We ran LDA on rescaled PBEsol geometries on the solute Ni on the (111) surface of cubic Rh (Fm-3m, No. 225) (unreconstructed, with the B step (close-packed, with a triangular microfacet), on the vicinal (332) surface with terraces 12.3 Å wide, one Ni per 8.0 Å of step, with Ni in place of a top-layer Rh atom in the terrace's middle) and found that its Ni site moment, m(Ni) is 0.0 Bohr magnetons.